Simulation summary

DFT-r2SCAN predicts that Ga1 Mg2 Pd4 Sn1 [R-3m] has a hyperbolic window width of 0.00 eV and an average interband contribution to Im(ε) in the 800–2500 nm range of 28.
DFT-r2SCAN predicts that In2 Ni1 Sc6 [P-62m] has a hyperbolic window width of 0.00 eV and an average interband contribution to Im(ε) in the 800–2500 nm range of 24.
DFT-r2SCAN gives Al1 La1 Pt2 [P63/mmc] a hyperbolic window width of 0.00 eV and an average interband contribution to Im(ε) in the 800–2500 nm range of 35.
DFT-r2SCAN gives Au1 Ir1 Zr2 [P4/mmm] a hyperbolic window width of 0.00 eV and an average interband contribution to Im(ε) in the 800–2500 nm range of 51.
DFT-r2SCAN gives In21 Pd10 Sm4 [C2/m] a hyperbolic window width of 0.00 eV and an average interband contribution to Im(ε) in the 800–2500 nm range of 43.
DFT-r2SCAN predicts that Hf4 Rh3 Ru1 [I4/mmm] has a hyperbolic window width of 0.00 eV and an average interband contribution to Im(ε) in the 800–2500 nm range of 26.
DFT-r2SCAN predicts that Au2 Ga2 Ni3 [R-3m] has a hyperbolic window width of 0.00 eV and an average interband contribution to Im(ε) in the 800–2500 nm range of 29.
DFT-r2SCAN predicts that La1 Zn1 Zr2 [P4mm] has a hyperbolic window width of 0.00 eV and an average interband contribution to Im(ε) in the 800–2500 nm range of 53.
DFT-r2SCAN predicts that In7 Sn3 [C2/m] has a hyperbolic window width of 0.00 eV and an average interband contribution to Im(ε) in the 800–2500 nm range of 91.
DFT-r2SCAN predicts that In2SnSiP4 [Fmm2] has a hyperbolic window width of 0.02 eV and an average interband contribution to Im(ε) in the 800–2500 nm range of 7.6.
DFT-r2SCAN predicts that YGe2 [Cmcm] has a hyperbolic window width of 0.00 eV and an average interband contribution to Im(ε) in the 800–2500 nm range of 27.
DFT-r2SCAN predicts that Au4 Ge2 La1 [P42/mnm] has a hyperbolic window width of 0.00 eV and an average interband contribution to Im(ε) in the 800–2500 nm range of 36.
DFT-r2SCAN gives Ba3 Ga4 Mg7 [C2/m] a hyperbolic window width of 0.00 eV and an average interband contribution to Im(ε) in the 800–2500 nm range of 38.
DFT-r2SCAN predicts that Mg5In6Bi [Immm] has a hyperbolic window width of 0.00 eV and an average interband contribution to Im(ε) in the 800–2500 nm range of 83.
DFT-r2SCAN predicts that YSc2Ag [Immm] has a hyperbolic window width of 0.00 eV and an average interband contribution to Im(ε) in the 800–2500 nm range of 32.
DFT-r2SCAN predicts that Mg15 Sr2 Zn2 [R-3m] has a hyperbolic window width of 0.00 eV and an average interband contribution to Im(ε) in the 800–2500 nm range of 57.
DFT-r2SCAN gives Ni12 P7 Yb2 [P-6] a hyperbolic window width of 0.00 eV and an average interband contribution to Im(ε) in the 800–2500 nm range of 38.
DFT-r2SCAN gives In1 Pd4 Sb3 Sr2 [P-4m2] a hyperbolic window width of 0.00 eV and an average interband contribution to Im(ε) in the 800–2500 nm range of 25.
DFT-r2SCAN gives Ca1 Pd6 Sn4 [P-6m2] a hyperbolic window width of 0.00 eV and an average interband contribution to Im(ε) in the 800–2500 nm range of 45.
DFT-r2SCAN predicts that La2 Pd4 Sn1 Zn3 [P-4m2] has a hyperbolic window width of 0.00 eV and an average interband contribution to Im(ε) in the 800–2500 nm range of 40.
DFT-r2SCAN predicts that Ba2PdIn7 [P-4m2] has a hyperbolic window width of 0.00 eV and an average interband contribution to Im(ε) in the 800–2500 nm range of 32.
DFT-r2SCAN predicts that As2 In1 Pd7 Te2 [I4/mmm] has a hyperbolic window width of 0.00 eV and an average interband contribution to Im(ε) in the 800–2500 nm range of 43.
DFT-r2SCAN predicts that Cu1 Er1 Si1 [P63/mmc] has a hyperbolic window width of 0.18 eV and an average interband contribution to Im(ε) in the 800–2500 nm range of 31.
DFT-r2SCAN gives In5 Rh1 [I4/mcm] a hyperbolic window width of 0.00 eV and an average interband contribution to Im(ε) in the 800–2500 nm range of 39.